Calculated properties

| formula | space group | system | method | remark | result | measured |
|---|---|---|---|---|---|---|
| NaCl-type calcium selenide | - | (110) facet, 12.5 Å thick film | LDA | - | theoretical minimum vertical band gap 1.770 eV | bulk CaSe (NaCl type, Fm-3m): smallest direct gap = 4.9 eV (single crystal, 2 K, direct gap at X point) |
| 4H-germanium | - | (0001) facet, 6.7-Å-thick slab passivated with hydrogen | rSCAN | - | theoretical E_g 0.82 eV | - |
| Al2 Ga1 In1 Se1 Te3 | Immm, #71 | - | SevenNet-l3i5 (machine-learned potential) | doubtful: the cell and its end members may not have kept one structure | ΔH_mix relative to In3GaTe3Se (Immm) and Al3GaTe3Se (Immm) 31.18 meV per atom | - |
| As1 Ga2 P1 | P-4m2, #115 | neutral P antisite on the As site (P_As), 32-atom supercell, referenced to the pure elements | LDA | - | formation energy -0.20 eV | - |
| WZ indium phosphide | - | (10-10) facet, 7.3 Å thick film | PBEsol | doubtful: it includes the strain energy of another functional's geometry | surface energy σ 0.61 J m⁻² | InP (F-43m): surface energy = 0.86 J/m² (single crystal, (110) face, indentation bend fracture) |
| Fe2 Ni1 O3 | - | slab model of the (001) surface, t ≈ 13 Å, outermost Fe atoms replaced with Co | PBE | - | spin polarisation in the vicinity of the Fermi level -74.11 %; maximum local spin moment 3.747 μB | - |
| Cl2 N2 Ti1 Zr1 | P2/m, #10 | 2D sheet, 2L | HSEsol | - | ionization energy 7.32 eV | - |
| Ga1 O3 Sc1 | C2/m, #12 | - | PBE | - | effective mass of electrons 0.43 m₀ | - |